[r2SCAN] Ge2Si3C3Sn2 (R3m), (11-20) surface, 5.4 Å film: density of states within about 0.2 eV of the Fermi level = 0.442 states/eV per atom
[r2SCAN] Ta (Im-3m), Nb substituting for Ta, 1 in 32: density of states within about 0.4 eV of the Fermi level = 1.292 states/eV per atom
[PBE] Ag, thin (0001)-oriented layer, ca. 14 Å thick, outermost silver exchanged for indium: density of states within about 0.2 eV of the Fermi level = 0.330 states/eV per atom
[LDA] MgZnO2 (P3m1), P replacing O (next to 3 Mg and 1 Zn), 1 of 18 replaced: net spin moment of the cell = 1 μB, largest spin moment on one atom = 0.777 μB
[PW91] wurtzite ZnO (P63mc), (10-10) surface, 5.6 Å film: electron affinity = 4.5 eV [observed: electron affinity = 4.6 eV (single crystal, (10-10) face, sputtered and annealed, extrapolated to time zero after annealing, ARUPS)]
[PBE] B2 CoTi(110) slab, film 6.3 angstroms in thickness: magnetic moment = 0.0 μB/atom
[r2SCAN] TaSnSe4 (P2/m), isolated sheet, layer number N = 1: density of states within about 0.2 eV of the Fermi level = 0.400 states/eV per atom
[LDA] Cd6S5Se (Cm), In substituting for Cd (site 1 of 6), 1 in 18 (remark: doubtful: it includes the strain energy of another functional's geometry): substitution energy = 0.7 eV
[MACE-MPA-0 (machine-learned potential)] MgSiO3 (C2/m): bulk modulus = 170 GPa [observed: MgSiO3 (akimotoite): bulk modulus = 212 GPa (adiabatic)]
[PW91] Hf2ZrSe3S3, isolated sheet (remark: doubtful: the cell and its end members may not have kept one structure): energy of mixing from Hf2ZrSe6 and Hf2ZrS6 as such sheets = -0.580 meV/atom
[r2SCAN] Al2Ir (P4/mmm), neutral H in an interstitial position, 24-atom simulation cell: density of states within about 0.4 eV of the Fermi level = 0.242 states/eV per atom
[PET-MAD-S 1.6 (machine-learned potential)] SnSi3Ge4 (I2_12_12_1), neutral missing Ge atom (next to 2 Si and 2 Sn), pure-element reservoirs, 32-atom supercell: formation energy = 2.2 eV
[PBE] NiAgCu2 (P21/m): density of states within about 0.4 eV of the Fermi level = 0.587 states/eV per atom
[PBEsol] ilmenite-type MgSnO3, Cu replacing Mg, 1 of 8 replaced: net spin moment of the cell = 1 μB, largest spin moment on one atom = 0.628 μB
[r2SCAN] Ge2SiN4 (I-42d), neutral missing N atom, 28-atom simulation cell: net spin moment of the cell = 1 μB, largest spin moment on one atom = 0.254 μB
[PBE] MoB4 (Immm), (110) surface, 5.1 Å film (remark: doubtful: it includes the strain energy of another functional's geometry): surface energy = 2.0 J/m2
[PBE] PtNiGeSi (Pmc2_1) (remark: without LO-TO splitting): highest zone-center phonon = 341 cm-1
[PBE] cubic BAs (F-43m), Ge substituting for B, 1 in 27: lattice constant a = 4.844 Å, mean distance from the doped site to its 4 nearest neighbours = 2.337 Å, change in volume per atom = 2.179 %
[r2SCAN] As4P (Cm), Sb substituting for As (site 3 of 8), 1 in 24 (remark: doubtful: it includes the strain energy of another functional's geometry): substitution energy = 0.2 eV
[PET-OMat-S (machine-learned potential)] Ti2NbCN2 (P3m1), neutral missing Ti atom (next to 6 N), pure-element reservoirs, 24-atom supercell: formation energy = 3.5 eV
[PBEsol] zinc-blende AlN(110) slab, film 9.3 angstroms in thickness: ionization potential = 5.7 eV [observed: AlN (P63mc): ionisation energy = 9.5 eV (air-exposed epitaxial film, unchanged after sputter and anneal, synchrotron ARUPS)]
[PBE] fluorite-type PtAl2(110) slab (Fm-3m), film 12.6 angstroms in thickness: calculated band gap = 0.0 eV [observed: bulk PtAl2 (Fm-3m): band gap = 0 eV (a metal, no gap)]
[r2SCAN] Al2O3 (P3121), (0001) surface, 8.3 Å film (remark: doubtful: it includes the strain energy of another functional's geometry): surface energy = 1.6 J/m2 [observed: Al2O3 (phase not stated): mean surface energy = 0.905 J/m² (polycrystal)]
[PBEsol] L12 Ni3Pt (Pm-3m): lattice constant a = 3.599 Å, density = 13.22 g/cm³, mean distance to the nearest neighbour = 2.545 Å, shortest distance between two atoms = 2.545 Å [observed: a = 3.65 Å (L1_2)]